Simulation summary

1. clean α-Al$_2$O$_3$(0001) slab, C atom (bonded to 3 F and C; one of 2 alike) of intact adsorbed hexafluoroacetylacetone (enol), coverage 0.73 per nm²: r2SCAN ΔSCF on r2SCAN+rVV10 geometries (remark: not checked against measurements; at best metastable, as a reacted form is lower; a bond of the surface opens; less sure, as electrons probably drifted into a level that the hole pulls down) core-level C 1s binding-energy shift (relative to C bonded to 3 F and C in gaseous Hhfac, a mean over 2 such atoms) -0.93 eV, final-state (screening) part of the C 1s shift (relative to C bonded to 3 F and C in gaseous Hhfac, a mean over 2 such atoms) -1.22 eV